DFT results

orthorhombic SrLaAuTe2Se (Cmcm) by HSE06 -> calculated band gap 1.50 eV
orthorhombic LaY2TaO7 (Cmcm) by r2SCAN -> bulk modulus 167 GPa
tetragonal ScNb2Pd9 (I4/mmm) by r2SCAN -> electrons per atom (filled shells, Sc 3d) 1.7, band centre from the Fermi level (filled shells, Sc 3d) -2.35 eV, electrons per atom (filled shells, Nb 4d) 4.0, band centre from the Fermi level (filled shells, Nb 4d) -3.03 eV, electrons per atom (filled shells, Pd 4d) 9.2, band centre from the Fermi level (filled shells, Pd 4d) -3.19 eV
orthorhombic BaTb2ZnO5 (Pnma) by r2SCAN -> electron density of states mass 0.99 m_e, effective density of conduction states at 300 K 2.5e+19 per cm³, distance to the next conduction band 0.00 eV, hole mass 1.0 m_e, hole density of states mass 1.7 m_e, effective density of valence states at 300 K 5.7e+19 per cm³
Dion–Jacobson layered perovskite CsBa2Ta3O10 by r2SCAN -> quadrupole coupling size (Ba) 16.3 MHz, highest NQR line (Ba) 8.15 MHz
monoclinic ordered Hf0.25Zr0.75Si (Pm) by r2SCAN -> shear modulus 100 GPa, Young's modulus 246 GPa, Poisson ratio 0.23, density 6.71 g/cm³, hydrostatic bulk modulus 151 GPa, universal anisotropy index 0.34
orthorhombic NbNi3Pd2 (Cmmm) by r2SCAN -> quadrupole coupling size (Pd) 79.7 MHz, highest NQR line (Pd) 23.9 MHz
La2Al2Ge3 (C2/m) by r2SCAN -> states at the Fermi level per eV per atom of its element (La 5d) 0.92, states at the Fermi level per eV per atom of its element (La 4f) 0.11, states at the Fermi level per eV per atom of its element (Al 3p) 0.18, states at the Fermi level per eV per atom of its element (Ge 4s) 0.034, states at the Fermi level per eV per atom of its element (Ge 4p) 0.22